First-principles data

[r2SCAN meta-GGA] Rh2Ni3 in Immm, No. 71: density of states within about 0.2 eV of the Fermi level = 0.964 states/eV per atom, spin polarisation near the Fermi level = -62.56 %, largest spin moment on one atom = 0.955 μB
[r2SCAN meta-GGA] TiNiCuAl in P-6m2, No. 187: density of states within about 0.2 eV of the Fermi level = 0.596 states/eV per atom
[r2SCAN+SOC] Rh in P63/mmc, No. 194, under biaxial strain of +2% in the (0001) plane: density of states within about 0.2 eV of the Fermi level = 1.523 states/eV per atom, mean Fermi velocity = 3.889 10⁵ m/s, energy relative to the unstrained cell = 18.13 meV/atom, mean in-plane stress, positive in tension = 9.836 GPa
[r2SCAN meta-GGA] MoCo in P4/mmm, No. 123, under biaxial strain of -2% in the (001) plane: density of states within about 0.2 eV of the Fermi level = 0.552 states/eV per atom, mean Fermi velocity = 6.248 10⁵ m/s, energy relative to the unstrained cell = 16.51 meV/atom, mean in-plane stress, positive in tension = -10.87 GPa
[DFT (PBEsol)] SrPt3Ga2 in P6/mmm, No. 191: density of states within about 0.2 eV of the Fermi level = 0.254 states/eV per atom
[r2SCAN+rVV10] TiW2 in I4/mmm, No. 139: density of states within about 0.2 eV of the Fermi level = 0.943 states/eV per atom, mean Fermi velocity = 4.358 10⁵ m/s, Drude plasma energy (mean over directions) = 6.206 eV, Drude plasma energy (in the basal plane) = 6.911 eV, Drude plasma energy (along c) = 4.476 eV, resistivity times mean free path, ρλ (mean over directions) = 6.862 10⁻¹⁶ Ω m²
[DFT (PBEsol)] ZrPb in Cmcm: density of states within about 0.2 eV of the Fermi level = 0.570 states/eV per atom
[HISS] La2AlCd in P4/mmm, No. 123: density of states within about 0.2 eV of the Fermi level = 0.449 states/eV per atom, mean Fermi velocity = 4.304 10⁵ m/s, shear modulus (Hill average) = 29.45 GPa, Young's modulus (Hill average) = 73.83 GPa, elastic constant C11 = 70.45 GPa, elastic constant C12 = 34.08 GPa
[r2SCAN meta-GGA] MoRu3 in Pmm2: density of states within about 0.2 eV of the Fermi level = 0.874 states/eV per atom, mean Fermi velocity = 4.717 10⁵ m/s, Drude plasma energy (mean over directions) = 6.840 eV, resistivity times mean free path, ρλ (mean over directions) = 5.953 10⁻¹⁶ Ω m²
[DFT (PBEsol)] In3BN2As2 in Cm: density of states within about 0.2 eV of the Fermi level = 0.139 states/eV per atom, shear modulus (Hill average) = 35.59 GPa, Young's modulus (Hill average) = 94.39 GPa, Poisson's ratio (Hill average) = 0.326, longitudinal speed of sound in a polycrystal = 4.720 km/s, transverse speed of sound in a polycrystal = 2.398 km/s
[WC] MgMoAu2 in P4/mmm, No. 123, cell parameters taken from MgMoIr2: density of states within about 0.2 eV of the Fermi level = 0.426 states/eV per atom, mean Fermi velocity = 5.599 10⁵ m/s
[M06-SX] Li2GeSTe2 in P3m1, No. 156: density of states within about 0.2 eV of the Fermi level = 0.278 states/eV per atom
[r2SCAN meta-GGA] Nb2V3Fe in R-3m, No. 166, under biaxial strain of -1.5% in the (0001) plane: density of states within about 0.2 eV of the Fermi level = 0.863 states/eV per atom, energy relative to the unstrained cell = 5.848 meV/atom, mean in-plane stress, positive in tension = -4.210 GPa
[r2SCAN meta-GGA] YZnNiGe2 in I-4m2, No. 119: density of states within about 0.2 eV of the Fermi level = 0.222 states/eV per atom, Drude plasma energy (mean over directions) = 4.123 eV, Drude plasma energy (in the basal plane) = 4.373 eV, Drude plasma energy (along c) = 3.569 eV, resistivity times mean free path, ρλ (mean over directions) = 20.76 10⁻¹⁶ Ω m², resistivity times mean free path, ρλ (in the basal plane) = 19.43 10⁻¹⁶ Ω m²
[DFT (PBEsol)] VZn3 in Cmcm, No. 63: density of states within about 0.2 eV of the Fermi level = 0.590 states/eV per atom, spin polarisation near the Fermi level = -18.12 %, largest spin moment on one atom = 0.615 μB, energy relative to the Pm-3m structure = 110.0 meV/atom
[optB88-vdW] Zr2FeZn in P4/mmm, No. 123: density of states within about 0.2 eV of the Fermi level = 0.679 states/eV per atom, mean Fermi velocity = 3.194 10⁵ m/s, spin polarisation near the Fermi level = 20.67 %, largest spin moment on one atom = 0.786 μB
[r2SCAN+SOC] SnPbSi in Imm2, on the lattice of SnGeSi: density of states within about 0.2 eV of the Fermi level = 0.135 states/eV per atom
[DFT-LDA] Ta3Be2 in P4/mbm, No. 127, cell parameters taken from Ta3B2: density of states within about 0.2 eV of the Fermi level = 0.783 states/eV per atom
[HSE06 hybrid DFT] delafossite PdCoO2, -0.75% uniaxial strain parallel to [1-100]: density of states within about 0.2 eV of the Fermi level = 0.077 states/eV per atom, energy relative to the unstrained cell = 0.579 meV/atom, uniaxial stress, positive in tension = -2.429 GPa
[r2SCAN meta-GGA] ordered TiTa0.5Nb1.5 in P3m1, No. 156: density of states within about 0.2 eV of the Fermi level = 1.337 states/eV per atom, Drude plasma energy (mean over directions) = 4.817 eV, Drude plasma energy (in the basal plane) = 4.356 eV, Drude plasma energy (along c) = 5.626 eV, resistivity times mean free path, ρλ (mean over directions) = 8.139 10⁻¹⁶ Ω m², resistivity times mean free path, ρλ (in the basal plane) = 9.076 10⁻¹⁶ Ω m²
[r2SCAN meta-GGA] A15 Nb3Au, under biaxial strain of -0.5% in the (110) plane: density of states within about 0.2 eV of the Fermi level = 1.395 states/eV per atom, energy relative to the unstrained cell = 0.664 meV/atom, mean in-plane stress, positive in tension = -1.338 GPa
[DFT (PBEsol)] RuNiCu in P4mm, No. 99: density of states within about 0.2 eV of the Fermi level = 1.186 states/eV per atom, spin polarisation near the Fermi level = -4.26 %, shear modulus (Hill average) = 87.71 GPa, Young's modulus (Hill average) = 234.2 GPa, elastic constant C11 = 340.9 GPa, elastic constant C12 = 200.7 GPa
[r2SCAN meta-GGA] TiGe in P213, No. 198, cell parameters taken from CrGe: density of states within about 0.2 eV of the Fermi level = 0.749 states/eV per atom
[r2SCAN meta-GGA] Ag4SrAs2 in R-3m, No. 166: density of states within about 0.2 eV of the Fermi level = 0.081 states/eV per atom
[DFT (PBEsol)] ordered TaSi0.5Ge0.5 in P2/m, No. 10: density of states within about 0.2 eV of the Fermi level = 0.415 states/eV per atom, mean Fermi velocity = 7.546 10⁵ m/s, shear modulus (Hill average) = 80.82 GPa, Young's modulus (Hill average) = 211.4 GPa, Poisson's ratio (Hill average) = 0.308, longitudinal speed of sound in a polycrystal = 4.914 km/s
[WC] TaRh2 in P63/mmc, No. 194: density of states within about 0.2 eV of the Fermi level = 0.877 states/eV per atom
[r2SCAN meta-GGA] TaAl in P63/mmc, No. 194: density of states within about 0.2 eV of the Fermi level = 0.441 states/eV per atom, mean Fermi velocity = 6.186 10⁵ m/s, shear modulus (Hill average) = 103.4 GPa, Young's modulus (Hill average) = 257.0 GPa, elastic constant C11 = 297.0 GPa, elastic constant C12 = 125.0 GPa
[DFT (PBEsol)] IrCu in P4/nmm, on the lattice of AgCu: density of states within about 0.2 eV of the Fermi level = 0.781 states/eV per atom, mean Fermi velocity = 3.087 10⁵ m/s, Drude plasma energy (mean over directions) = 4.330 eV, Drude plasma energy (in the basal plane) = 4.337 eV, Drude plasma energy (along c) = 4.317 eV, resistivity times mean free path, ρλ (mean over directions) = 10.93 10⁻¹⁶ Ω m²
[vdW-DF2] VTaC in P21/m, on the lattice of TiTaC: density of states within about 0.2 eV of the Fermi level = 0.503 states/eV per atom
[DFT-LDA] LiO8 in F222, No. 22: density of states within about 0.2 eV of the Fermi level = 0.238 states/eV per atom
[DFT (PBEsol)] ScAgZnAl in F-43m, +2% biaxial strain in the (001) plane (remark: doubtful: the average over energy may be far from the value at the Fermi level itself, and can even change the other way): density of states within about 0.2 eV of the Fermi level = 0.316 states/eV per atom
[DFT (PBEsol)] LaSc4 in I4/mmm, No. 139: density of states within about 0.2 eV of the Fermi level = 1.873 states/eV per atom